DFT results

* ordered AsSe0.5S0.5 (P1): r²SCAN+rVV10 net magnetic moment μ 0.00 μB per atom
* Ag12Te5S2 (P-3m1): DFT (PBE) net magnetic moment μ 0.00 μB per atom